compound; system; method; result
InN(10-10) surface without adsorbates; "reaction B(C2H5)3(g) → B(C2H5)2* + C2H5* (dissociative adsorption; B(C2H5)2 goes to the N atom and C2H5 to the In atom) at two bonded surface atoms (bare In and bare N), 1.61 nm² cell"; r2SCAN+rVV10; "Bader charge of reacting In (TS) 1.57 e; Bader charge of reacting N (TS) -1.72 e; Bader charge of reacting B (TS) 1.98 e; Bader charge of reacting C (TS) -0.51 e"
adsorbate-free In2O3(111) (bixbyite); ligand transfer O* + SOCl2 → O-SOCl* + Cl*, which hands Cl to a top In atom (originally bonded to 5 O), 1.78 nm² cell; r2SCAN+rVV10; "q_Bader(In, reacting atom) at the TS 1.93 e; q_Bader(O, reacting atom) at the TS -1.13 e; q_Bader(S, reacting atom) at the TS 1.84 e; q_Bader(Cl, reacting atom) at the TS -0.56 e"